{"formula": "amorphous InGaZnO4", "case": "Ga atom (bonded to 5 O at 1.93 to 1.97 Å), pristine structure from quench run 4", "xc": "r²SCAN with semicore states", "remark": "such values missed their lab check; a learned potential made the glass", "⁷¹Ga quadrupole coupling constant (C_Q) [MHz]": 18.7}